DFT results

[r²SCAN] BaIrAs (space group No. 198): formation energy = -0.92 eV per atom
[r2SCAN+rVV10] Ge₃As₂P (space group No. 12): formation energy = -0.04 eV per atom